Computed values

crystal & case & method & largest ∠Cl–Sn–S [°] \\
\hline
gaseous SnCl3(StBu)⁻ & doublet, anion of: (tert-butanethiolato)trichlorotin & ωB97X-D3(BJ) & 106 \\